Computed values

[B2GP-PLYP-D3(BJ)//ωB97X-D3(BJ)] gaseous Nb(NtBu)(OH)⁻, quartet, anion of: (tert-butylimido)(hydroxo)niobium (remark: the doublet is spin-contaminated, so the true gap may differ much; a ground state's spin is unsure): electronic spin-state splitting E_doublet − E_quartet = 0.02 eV
[transition-state theory on RPBE//r2SCAN+rVV10] otherwise clean Si(001)-2×1, with its top layer of Ge, reaction Ge2H5* → GeH2* + GeH3* (decomposition of an adsorbed fragment; the group's GeH3 moves to a surface Ge atom that is three or more bonds from its site, and its Ge atom bonds to a surface Ge atom that is bonded to its site) at the two atoms of one dimer (Ge-Ge2H5 and Ge-H), 2.36 nm² cell (remark: r2SCAN+rVV10 missed its lab check on barriers; a lower path may exist; other bonds change too): log10 of the rate coefficient for crossing the barrier, in s⁻¹, at 400 °C = -1.6, log10 of the rate coefficient for crossing the barrier, in s⁻¹, at 600 °C = 2.1, log10 of the rate coefficient for crossing the barrier, in s⁻¹, at 800 °C = 4.3, log10 of the rate coefficient for crossing the barrier, in s⁻¹, at 1000 °C = 5.9
[transition-state theory on PBEsol] Ir/Rh(111) (single adatom, B step, triangular microfacet) (remark: the same calculation in r2SCAN+rVV10 missed its lab check on barriers; the adatom is metastable, as it's lower once it enters or rearranges the surface): per-path rate constant for interlayer hopping down the step at 25 °C = 500 s⁻¹, per-path rate constant for interlayer hopping down the step at 100 °C = 40000 s⁻¹, per-path rate constant for interlayer hopping down the step at 250 °C = 6e+06 s⁻¹, per-path rate constant for interlayer hopping down the step at 400 °C = 9.7e+07 s⁻¹
[r2SCAN+rVV10] polar o-phase (Pca21) ZrO₂ (001) film with 3 layers of metal ions and vacuum on both sides, bare slab, polar direction along c, face labels follow the polarization of the bulk-truncated structure (remark: not checked against measurements; the film left that phase as it relaxed, and what it became depends on the search): ⟨d_bond⟩ in cation layer 1 from the P+ face = 2.047 Å, ⟨d_bond⟩ in cation layer 2 from the P+ face = 2.079 Å, ⟨d_bond⟩ in cation layer 3 from the P+ face = 2.047 Å
[r2SCAN+rVV10] clean GaN(101̄0), surface Ga atom (bonded to 4 N, and to Mo of the adsorbate; 1.2 Å below the adsorbate-free surface's top heavy atom) beside the adsorbed product of the step MoO2Cl2 → MoO2Cl* + Cl*, surface coverage 1.01 nm⁻² (remark: the product may have lower forms): minimum bond distance r_min(Ga–N) = 1.84 Å, maximum Ga–N bond length = 2.02 Å, substrate–adsorbate bond distance d(Ga–Mo) = 2.62 Å
[HSE06 on r2SCAN geometries] amorphous In-Zn-O with In:Zn = 1:1, O atom (bonded to 2 In and 2 Zn; 2.93 Å from the defect) at interstitial H (charge +1; as a hydroxyl; nearest metals Zn at 2.2 Å, Zn at 2.4 Å, Zn at 2.5 Å, In at 2.6 Å and In at 2.7 Å) (remark: such values missed their lab check; a learned potential made the glass; includes a lasting rearrangement of the glass): NQCC C_Q for ¹⁷O = 3.06 MHz
[harmonic transition-state theory on rev-vdW-DF2] dissociation of adsorbed AlCl₄ into adsorbed AlCl₃ and Cl on the Al/Co-terminated CoAl(110) surface (remark: this method missed its lab check on barriers; the barrier may be too low, as DFT didn't follow the whole path): 300 °C reverse rate constant per site at unit coverages, log10(k/s⁻¹) = 10.1
[RPBE//rev-vdW-DF2] BH₃ adsorbed on the Mo(111) surface (remark: the same calculation in rev-vdW-DF2 missed its lab check): adsorption energy, with more negative values meaning stronger binding = -2.29 eV